Simulation summary

Ta4GaP [P4/mcc] by DFT-PBEsol -> density of states within about 0.4 eV of the Fermi level 0.535 states/eV per atom
La5CuBi3 [P63/mcm] by SG4 -> density of states within about 0.4 eV of the Fermi level 1.033 states/eV per atom
Pt5Ag [Cmmm] by DFT-PBEsol -> formation energy 0.02 eV per atom
Pb3S2I2 [C2/m] by HISS+SOC -> electron effective mass 0.28 electron masses
Hf2TaNb3C6 [P-3m1], V_C (q = 0) defect (next to 3 Hf and 3 Nb), supercell size: 48 atoms, reference: pure elements by DFT-HSE06 (remark: doubtful: it includes the strain energy of another functional's geometry) -> formation energy 0.88 eV
Sn2Ge2STe3 [Cm] by revPBE0 (remark: doubtful) -> calculated band gap 1.07 eV
ZnSeF(100) [C2], t_film = 17.0 Å by HSEsol (remark: doubtful: it includes the strain energy of another functional's geometry) -> surface energy 0.34 J/m²
Po2Bi2Se [R-3m], I_Se defect, 1 out of 7 by DFT-r2SCAN -> calculated gap between filled and empty levels 0.000 eV